First-principles data

We ran PBEsol+DMFT at 600 K with a fixed double counting on orthorhombic Cu₄CoTh in #65 (double counting: fixed, kelvin: 600) and found that its magnetic ions' share of the states at the poorer edge of the gap by DMFT, taken as 0 if there is no gap or a wide band sets it is 0.0 %.
When tetragonal Hg₃La₉N₄ in #123 (no spin) is calculated with r²SCAN, the volume is 25 Å³ per atom.
When hexagonal GaInO₃ is calculated with r²SCAN, the energy of formation is -2.0 eV per atom.
When monoclinic lead(II) metavanadate in #15 is calculated with r²SCAN+rVV10, the density is 6.10 g/cm³, the energy above competing phases is 39 meV/atom and the cohesive energy is 5.64 eV/atom. Experiment gives PbV2O6 (Pnma) a density of 5.88 g/cm³.
We ran HSEsol on tetragonal Al₂BeSe₄ in #82 and found that its computed least direct gap is 3.14 eV, its density is 4.13 g/cm³ and its energy above competing phases is 13 meV/atom.
When γ-Fe2SiO4 in Fd-3m is calculated with r²SCAN+U, the density is 4.81 g/cm³ and the energy above competing phases is 17 meV/atom. Experimentally, it has a density of 4.848 g/cm³ (γ, 298 K).
When cubic PtAgO₃ in #227 is calculated with r²SCAN, the net moment is 0.2 μB per atom.
When monoclinic ZrSeS₂ in #11 is calculated with DD-r²SCANH with spin-orbit coupling, the computed band gap is 1.5 eV.
We ran r²SCAN+U ΔSCF, scaled to measurement on Sr4Lu6O13 in P21/m and found that its estimated energy of Eu²⁺'s lowest 4f-5d absorption is 1.94 eV.
When orthorhombic FeCsS₂ in #71 is calculated with GGA-PBE, the density is 3.52 g/cm³, the energy above competing phases is -59 meV/atom and the cohesive energy is 3.84 eV/atom. Measurements on FeCsS2 (Immm) find a density of 3.64 g/cm³ (X-ray density, X-ray diffraction).
We ran r²SCAN on cubic NiLi₂Sb in #216 and found that its energy of formation is -0.5 eV per atom.
We ran r²SCAN+U on monoclinic AlCoCsF₆ in #12 and found that its volume is 15 Å³ per atom.
We ran r²SCAN on monoclinic MnCuLa₂O₆ in #14 and found that its density is 6.97 g/cm³, its cohesive energy is 5.90 eV/atom and its states at Fermi level is 0.03 per eV per atom.
When orthorhombic Ru₂Mg₁₃Gd₃Li₂ in #47 is calculated with r²SCAN, the volume is 22 Å³ per atom.
When tetragonal Mo₂KTeF₅ in #123 is calculated with r²SCAN+U, the energy of formation is -2.2 eV per atom.
When cubic disodium molybdate in #227 is calculated with GGA-PBE, the net moment is 0.0 μB per atom.
We ran HSE on orthorhombic lithium metaphosphate in #20 and found that its computed least direct gap is 7.83 eV, its density is 2.35 g/cm³ and its energy above competing phases is 35 meV/atom. In the lab, LiPO3 (monoclinic, P2/c) shows a density of 2.461 g/cm³.
When IrSi3 in P63mc is calculated with r²SCAN, the density of Si p states at the Fermi level is 0.162 per eV per atom of any kind.
When D019 Ir₃W in #194 is calculated with GGA-PBE, the shear modulus is 197.3 GPa and the Young's modulus is 499 GPa.
We ran r²SCAN on orthorhombic AlCuNi₃Si₃ in #25 and found that its net moment is 0.0 μB per atom.
We ran r²SCAN on tetragonal Bi₂LaLiRb₂ in #115 and found that its volume is 41 Å³ per atom.
We ran r²SCAN on hexagonal SnNi in #194 and found that its density is 8.67 g/cm³, its energy above competing phases is -20 meV/atom, its cohesive energy is 4.17 eV/atom and its states at Fermi level is 0.49 per eV per atom.
We ran GGA-PBEsol on tetragonal OsMg₃Sm₂ in #123 (remark: 4f moments left out) and found that its net moment is 0.0 μB per atom.
We ran r²SCAN on hexagonal BeCr₂B₆ in #191 and found that its net moment is 0.4 μB per atom.
When Rb2Pb2Te3 in I213 is calculated with r²SCAN, the volume is 49 Å³ per atom.
When Li2AuGe in F-43m is calculated with r²SCAN, the shear modulus is 35 GPa and the Young's modulus is 90 GPa.
When Sr2HfZrO6 in P21/c is calculated with HSE, the net moment is 0.0 μB per atom.
We ran r²SCAN on Ir4BiAs3 in Imm2 and found that its net moment is 0.0 μB per atom.
We ran HSE on trigonal BiGeTe₃ in #162 and found that its computed band gap is 0.8 eV.
When orthorhombic MgYSi in #62 is calculated with r²SCAN, the shear modulus is 53 GPa and the Young's modulus is 129 GPa.
We ran r²SCAN+U on Cs3NiO2(O2) in P-1 and found that its energy of formation is -1.2 eV per atom.
We ran r²SCAN+rVV10 on tetragonal calcium hydride bromide in #129 and found that its density is 3.47 g/cm³, its energy above competing phases is -41 meV/atom and its cohesive energy is 3.56 eV/atom. As measured, it has a density of 3.38 g/cm³ (PbClF type, 298 K).